Calculated properties

| compound | case | theory | remark | E_t − E_v (+1/0), Si [eV] |
|---|---|---|---|---|
| Si DB with three O nearest neighbours near the Si(110)/SiO₂ interface (model #2) | 3.5 Å into the a-SiO₂ from interface 1 | TASK | one site in one model; not converged with the cell's size; the same calculation in HSE06 missed its lab check | 0.25 |